First-principles data

crystal, space group, system, theory, result
tantalum tetratelluride, P4/mcc, +1.6% [001] uniaxial strain, HSE06, "energy relative to the unstrained cell 2.235 meV/atom; uniaxial stress, positive in tension 1.551 GPa"
W10AgAu, C2/m, -, PBEsol, lowest optical phonon at the zone centre (negative if imaginary) 26.49 cm⁻¹